HSE06@PBE run on CuPt-ordered Ga0.5Al0.5As(11-20), 10.2 Å thick finished: calculated lowest direct band-gap energy E_dir = 1.657 eV
LDA run on orthorhombic Al2 Ga1 P3(010) (space group Imm2), 11.6 Å thick finished: calculated lowest direct band-gap energy E_dir = 1.732 eV
PBE+D3(BJ) run on monoclinic S1 Se1 Sn1 (space group P2/m), 2D sheet, 5 layers thick finished: calculated lowest direct band-gap energy E_dir = 0.910 eV
PBE run on rhombohedral I1 P1 Zn2(11-20) (space group R3m), 4.0 Å thick finished: calculated lowest direct band-gap energy E_dir = 2.862 eV